Within r²SCAN+SOC, orthorhombic Sc$_5$Ga$_2$Si [Fmmm, #69] is found to have an average DOS within approximately ±0.4 eV of the Fermi level of 0.996 states/eV per atom.